Compound  Case  Theory  Remark  Result
silicon  zinc–zinc complex (Zn_Si–Zn_Si), charge -2, atom: Si with 1 Zn at 2.33 Å and 3 Si at 2.33 to 2.36 Å, 2.3 Å from the defect  HSE06 ΔSCF on r²SCAN geometries  such values missed their lab check; one k-point can split like atoms by about 0.3 eV; the frozen core may make Si's shifts 10 to 20% too large  Si 2p core-level shift relative to the perfect crystal -1.16 eV
nitrided SiO2 on the polar faces of 4H-SiC  Si atom (bonded to 2 O at 1.61 to 1.66 Å, 1 N at 1.75 Å and 1 Si at 2.45 Å; 1.4 Å from the defect's centre; 1.3 Å into the amorphous SiO2 from the interface at the Si face (0001) of 4H-SiC) at an O vacancy (charge 0; 0.9 Å into the amorphous SiO2 from the interface at the Si face (0001) of 4H-SiC) in a stack  HSE06 ΔSCF  atoms' shifts narrowly missed their lab check; one small model of the interface; the frozen core made Si's shifts 12% too large in test molecules; includes this model's interface dipole  Si 2p CLS vs. the mean BE inside defect-free 4H-SiC 1.09 eV
SiO2/Si(001) interface  Si atom (bonded to 3 O at 1.62 to 1.64 Å and 1 Si at 2.57 Å; 1.3 Å from the defect's centre; 1.2 Å into the amorphous SiO2 from the interface) at an O vacancy (charge 0; 0.5 Å into the amorphous SiO2 from the interface) in a stack  r²SCAN ΔSCF on HSE06 geometries  atoms' shifts narrowly missed their lab check; one small model of the interface; the frozen core made Si's shifts 12% too large in test molecules; includes this model's interface dipole  Si 2p XPS chemical shift from the mean binding energy inside the defect-free silicon 2.89 eV
SiO2 on strained Si0.75Ge0.25(110) lattice-matched in plane to Si  Si atom (bonded to 2 Si at 2.35 to 2.38 Å and 1 Ge at 2.39 Å; 2.1 Å from the defect's centre; 4.8 Å into the Si0.75Ge0.25 from the interface) at a Si vacancy (charge -2; 4.5 Å into the Si0.75Ge0.25 from the interface) in a stack  r²SCAN ΔSCF on HSE06 geometries  atoms' shifts narrowly missed their lab check; one small model of the interface; the frozen core made Si's shifts 12% too large in test molecules  Si 2p CLS vs. the mean BE in the defect-free Si0.75Ge0.25 interior -1.11 eV